Simulation summary

Within SCAN+rVV10, MnFeGe (space group Pmmn) is found to have a total magnetic moment per atom of 1.75 Bohr magnetons per atom.

Na2FeGeS4 (space group C2) (spins up-up-down) was studied in DFT (PBEsol), where its total magnetic moment per atom equals 0.17 Bohr magnetons per atom.

Within MS1, GdCN2F (space group Cmcm) is found to have a total magnetic moment per atom of 1.40 Bohr magnetons per atom.

Within hybrid DFT (HSE06), Cs2NaFeF6 (space group Fm-3m) is found to have a total magnetic moment per atom of 0.50 Bohr magnetons per atom.